First-principles data

reaction Mo(CH2CHCH2)Cp(CO)2* → Mo(CH2CHCH2)Cp(CO)* + CO* on Mo(110) precovered with 4.6 H per nm², surface cell area 1.75 nm²
functional: harmonic transition-state theory on rev-vdW-DF2
remark: this method missed its lab check on clean surfaces' barriers; a bond is so stretched that an adsorbate may be little more than its pieces; an adsorbed state may be short-lived; may be too fast, as any rise to the separated fragments isn't counted
log10 of the forward rate constant in s⁻¹ (200 °C): 8.5
log10 of the forward rate constant in s⁻¹ (300 °C): 9.2
log10 of the forward rate constant in s⁻¹ (400 °C): 9.7

HCl* → Cl* + H* on Cl-precovered Ru(0001) (7.9 Cl atoms/nm²), surface cell area 1.02 nm²
functional: harmonic transition-state theory on RPBE//rev-vdW-DF2
log10 of the forward rate constant in s⁻¹ (200 °C): 2.7
log10 of the forward rate constant in s⁻¹ (300 °C): 4.3
log10 of the forward rate constant in s⁻¹ (400 °C): 5.5
log10 of the backward rate constant in s⁻¹ (300 °C, per site at unit coverages): 9.5
log10 of the reaction probability per collision from the gas (300 °C, if the layer doesn't block it): -10.7